Simulation summary

According to hybrid DFT (HSE06), the near-interfacial B_Si defect with H incorporated in SiO₂-on-Si(001) (z = 7.8 Å into Si, with z = 0 at interface 1) (remark: one site in one model; this method missed its lab check) has an isotropic Si-29 hyperfine coupling constant of the atom with the largest spin density, charge state -1 of -152.5 MHz.

According to hybrid DFT (HSE06), a single germanium vacancy near the boundary between SiO₂ and (001) Si₀.₅Ge₀.₅ pseudomorphically strained to silicon (depth in Si₀.₅Ge₀.₅ = 3.3 Å relative to interface 2, first-shell neighbours 2×Ge, 2×Si) (remark: one site in one model; this method missed its lab check) has an isotropic Si-29 hyperfine coupling constant of the atom with the largest spin density, charge state -1 of -317.9 MHz.